{"formula": "amorphous phase of In-Ga-Zn-O with 1:1:2 cation stoichiometry", "case": "O atom (bonded to 1 In, 1 Ga and 1 Zn at 1.82 to 2.02 Å), defect-free, quenched sample 7", "xc": "r2SCAN meta-GGA", "remark": "such values missed their lab check; a learned potential made the glass", "quadrupole coupling C_Q of ¹⁷O [MHz]": 5.46, "field-gradient asymmetry η": 0.69}
{"formula": "H/Ge(100)-(2×1) at 1 ML coverage (one H on each dimerized Ge)", "case": "band of the C-H stretch of CH3 bonded to N (the higher in wavenumber of 2 such; one mode per cell) at the reacting site after the step Ge-H* + Hf(NEtMe)4 → Ge-NEtMe* + HfH(NEtMe)3, 1.3 nm² cell", "xc": "DFT (PBEsol)", "remark": "the product may have lower forms", "harmonic wavenumber [cm-1]": 2955}